DFT results

Calculations on a Zn–vacancy defect pair (ZnIn–VIn) in bixbyite In2O3 (charge -1, spin 1/2, on the In site with 6 O at a mean 2.18 Å and the In site with 6 O at a mean 2.19 Å, about C1 symmetry, nucleus: In with 5 O at 2.09 to 2.20 Å, 3.36 Å from the atom with the most spin) with r²SCAN on HSE06 geometries (remark: the isotropic part lacks core polarization) yield a ¹¹⁵In isotropic hyperfine constant of -34.7 MHz and an anisotropic ¹¹⁵In hyperfine interaction constant b (A∥ = a + 2b) of 1.31 MHz.

With PBEsol on HSE06 geometries, we obtain for Al on Ga's site next to Zn on Ga's site in InGaZnO4 (P2/m) (Ga and Zn ordered in rows, charge 0, spin 1/2, about Cs symmetry, nucleus: In with 6 O at 2.15 to 2.23 Å, 4.42 Å from the atom with the most spin, mean of 2 alike) (remark: the isotropic part lacks core polarization) a ¹¹⁵In isotropic hyperfine constant of -10.2 MHz and an anisotropic ¹¹⁵In hyperfine interaction constant b (A∥ = a + 2b) of 0.50 MHz.